Simulation summary

rev-vdW-DF2 run on clean α-Al2O3(0001) surface, ordered monolayer of the phosphonic acid C11H25O3P (R-PO(OH)2 → RPO3H* + H*, R = undecyl, H* on a surface anion), 2.56 molecules per nm², 1 per cell (remark: not checked against measurements; protons moved, so the layer isn't quite the equation's product; includes a rearrangement of the surface) finished: reaction energy per molecule (from the uncoated surface and the gas, negative if favourable) = -5.02 eV, reaction energy per area (from the uncoated surface and the gas, negative if favourable) = -12.8 eV/nm²
r2SCAN+rVV10 on rev-vdW-DF2 geometries run on H-terminated Ge(100)-(2×1) (one H per dimer atom), ordered monolayer of the alkyne C12H5F17 (Ge-H* + R-C≡CH → Ge-CH=CHR*, R = 1H,1H,2H,2H-perfluorodecyl), 3.13 molecules per nm², 2 per cell (remark: not checked against measurements) finished: reaction energy per molecule (from the uncoated surface and the gas, negative if favourable) = -2.80 eV
rev-vdW-DF2 run on bare Cu(111), ordered monolayer of the phosphonic acid C8H19O3P (R-PO(OH)2 → RPO3* + H2, R = octyl), 4.55 molecules per nm², 1 per cell (remark: not checked against measurements) finished: reaction energy per molecule (from the uncoated surface and the gas, negative if favourable) = -1.20 eV, reaction energy per area (from the uncoated surface and the gas, negative if favourable) = -5.5 eV/nm², work function of the uncoated surface = 5.08 eV
optB88-vdW on rev-vdW-DF2 geometries run on unmodified Cu2O (111) surface, ordered monolayer of the amine C4H11N (R-NH2 → RNH2*, R = butyl), 4.84 molecules per nm², 3 per cell (remark: not checked against measurements; a non-stoichiometric surface may be more stable; not every molecule is bonded to the surface; includes a rearrangement of the surface) finished: reaction energy per molecule (from the uncoated surface and the gas, negative if favourable) = -1.73 eV
rev-vdW-DF2 run on bare Ru(0001), ordered monolayer of the thiol C11H24S (R-SH → RS* + ½ H2, R = undecyl), 5.29 molecules per nm², 1 per cell (remark: not checked against measurements) finished: reaction energy per molecule (from the uncoated surface and the gas, negative if favourable) = -2.98 eV, reaction energy per area (from the uncoated surface and the gas, negative if favourable) = -15.7 eV/nm², work function of the uncoated surface = 5.35 eV
BEEF-vdW on rev-vdW-DF2 geometries run on bare monoclinic HfO2(-111), ordered monolayer of the sulfonic acid C12H26O3S (R-SO3H → RSO3* + H*, R = dodecyl, H* on a surface anion), 4.58 molecules per nm², 2 per cell (remark: not checked against measurements) finished: reaction energy per molecule (from the uncoated surface and the gas, negative if favourable) = -2.39 eV
rev-vdW-DF2 run on adsorbate-free W(110) surface, ordered monolayer of the carboxylic acid C3H6O2 (R-COOH → RCOO* + ½ H2, R = ethyl), 4.72 molecules per nm², 1 per cell (remark: not checked against measurements) finished: reaction energy per molecule (from the uncoated surface and the gas, negative if favourable) = -2.30 eV, reaction energy per area (from the uncoated surface and the gas, negative if favourable) = -10.9 eV/nm², work function of the uncoated surface = 5.10 eV
rev-vdW-DF2 run on adsorbate-free Ag(111) surface, ordered monolayer of the carboxylic acid C9H18O2 (R-COOH → RCOO* + ½ H2, R = octyl), 5.56 molecules per nm², 2 per cell (remark: not checked against measurements) finished: reaction energy per molecule (from the uncoated surface and the gas, negative if favourable) = -0.88 eV, reaction energy per area (from the uncoated surface and the gas, negative if favourable) = -4.9 eV/nm², work function of the uncoated surface = 4.77 eV
BEEF-vdW on rev-vdW-DF2 geometries run on Si(100)-(2×1), with one H on each dimer atom, ordered monolayer of the alkene C12H7F17 (Si-H* + R-CH=CH2 → Si-CH2CH2R*, R = 1H,1H,2H,2H-perfluorodecyl), 2.26 molecules per nm², 2 per cell (remark: not checked against measurements) finished: reaction energy per molecule (from the uncoated surface and the gas, negative if favourable) = -2.08 eV
optB88-vdW on rev-vdW-DF2 geometries run on bare anatase TiO2(101), ordered monolayer of the phosphonic acid C2H7O3P (R-PO(OH)2 → RPO3H* + H*, R = ethyl, H* on a surface anion), 5.17 molecules per nm², 2 per cell (remark: not checked against measurements; protons moved, so the layer isn't quite the equation's product) finished: reaction energy per molecule (from the uncoated surface and the gas, negative if favourable) = -2.19 eV
BEEF-vdW on rev-vdW-DF2 geometries run on bare Mo(110), ordered monolayer of the amine C8H19N (R-NH2 → RNH2*, R = octyl), 4.09 molecules per nm², 2 per cell (remark: not checked against measurements) finished: reaction energy per molecule (from the uncoated surface and the gas, negative if favourable) = -1.12 eV, work function of the uncoated surface = 4.79 eV
BEEF-vdW on rev-vdW-DF2 geometries run on adsorbate-free Co(0001) surface, ordered monolayer of the phosphonic acid C12H27O3P (R-PO(OH)2 → RPO3H* + ½ H2, R = dodecyl), 3.81 molecules per nm², 1 per cell (remark: not checked against measurements) finished: reaction energy per molecule (from the uncoated surface and the gas, negative if favourable) = -1.65 eV, work function of the uncoated surface = 5.14 eV